DFT results

ScCuOTe (P4/nmm, no. 129) / mTASK / computed minimum direct energy gap 1.550 eV
C5H6N2O4 (P-1, no. 2), at 6 GPa / r²SCAN+D3(BJ)-ATM (remark: doubtful) / average electron effective mass 2.32 mₑ
L21 Co2TiGe / r2SCAN / volume 12 A^3/atom
LaCo2B2 (I4/mmm), -1.5% uniaxial strain along [001] / PBEsol / DOS within ~0.2 eV of EF 0.425 states/eV per atom / strain energy Es 1.425 meV/atom / uniaxial normal stress (compression negative) -2.441 GPa
RuIn3 (P42/mnm), +1.5% biaxial strain in the (110) plane / B3PW91 / computed band gap Eg 1.0 eV
Cu4As6N12O (I-43m, no. 217), at 12 GPa / PBEsol / DOS within ~0.4 eV of EF 0.499 states/eV per atom / spin polarization ratio near the Fermi energy -3.03 % / highest spin moment of any atom 0.058 Bohr magnetons
Ni3PdSc4 (R-3m, no. 166), -2% biaxial strain in the (0001) plane / r2SCAN / volume 16 A^3/atom
Sr2YFeO6 (Fm-3m) / LAK / E_form -2.8 eV atom⁻¹